Calculated properties

Calculations on Zn atom adsorbed on the Ni(111) surface with rev-vdW-DF2 yield a shortest bond from adsorbate Zn to surface Ni of 2.41 Å.